DFT results

Formula & Space group & Case & Functional & Result \\
\hline
Rh$_3$P$_2$ & P$\bar{4}$m2 & (111) surface plane & r²SCAN & surface formation energy 1.4 J m-2 \\
KCu$_2$Si & P6$_3$/mmc & - & r²SCAN & formation enthalpy -0.1 eV atom⁻¹ \\